H2O adsorbed on Al/Ni-terminated NiAl(110) was studied in detailed balance with unit sticking on r2SCAN+rVV10//rev-vdW-DF2 (remark: the same calculation in rev-vdW-DF2 missed its lab check on binding energies), where its log10 k_des(200 °C) in s⁻¹ equals 8.9, its log10 k_des(300 °C) in s⁻¹ equals 9.9 and its log10 k_des(400 °C) in s⁻¹ equals 10.6.

the PH3/Ir(111) adsorption system was studied in detailed balance with unit sticking on RPBE//rev-vdW-DF2 (remark: the same calculation in rev-vdW-DF2 missed its lab check on binding energies; some starts fell apart, so it may be short-lived), where its log10 k_des(200 °C) in s⁻¹ equals 2.7, its log10 k_des(300 °C) in s⁻¹ equals 4.9 and its log10 k_des(400 °C) in s⁻¹ equals 6.4.

CH3CCH adsorbed on Hf/N-terminated HfN(100) was studied in detailed balance with unit sticking on RPBE//rev-vdW-DF2 (remark: the same calculation in rev-vdW-DF2 missed its lab check on binding energies; the program warned about an electronic state), where its log10 k_des(200 °C) in s⁻¹ equals 4.4, its log10 k_des(300 °C) in s⁻¹ equals 6.5 and its log10 k_des(400 °C) in s⁻¹ equals 8.0.

SiH3OC(CH3)(CHC(CH3)(O)) adsorbed on Si-terminated MnP-type RhSi(011) (axes b < a < c) was studied in detailed balance with unit sticking on optB88-vdW//rev-vdW-DF2 (remark: the same calculation in rev-vdW-DF2 missed its lab check on binding energies; a lower, chelated state may have been missed), where its log10 k_des(200 °C) in s⁻¹ equals -2.6, its log10 k_des(300 °C) in s⁻¹ equals 1.2 and its log10 k_des(400 °C) in s⁻¹ equals 3.9.